| crystal | space group | case | theory | result |
|---|---|---|---|---|
| ZrPtCu4 | F-43m | - | r2SCAN meta-GGA | ΔEf -0.4 eV per atom |
| Ta2V3C4 | C2/m | (001) surface | r2SCAN meta-GGA | WF 3.8 eV |